[r2SCAN+D3(BJ)] CO2 in Pbcn: total-energy difference E − E_P42/mnm = 4.55 meV per atom